bare Mo(110), inhibitor layer of N,N-dimethylaniline (bound by PhNMe2 → C8H10N* + ½ H2), 1.54 nm² cell, 0.7 molecules per nm² by r2SCAN+rVV10 => mean carbon-molybdenum bond length to the surface 2.45 angstrom, mean nitrogen-molybdenum bond length to the surface 2.21 angstrom, mean Bader charge of the largest adsorbed fragment of a molecule -1.40 e, inhibitor-induced change in the dipole moment of the cell, relative to the uninhibited surface, positive if its positive end points away from the surface 0.81 e Å